We ran DFT-PBEsol on Re at the Σ13 (510)[001] STGB in bcc Mo (0.76 nm² per solute atom) (remark: the same calculation in r2SCAN missed its lab check) and found that its segregation energy at the most stable site, relative to a substitutional site in bulk Mo (negative = favorable segregation) is -0.26 eV.